PBEsol gives InGaSiO4 (C2/m) an atomic volume of 14.4 A^3/atom.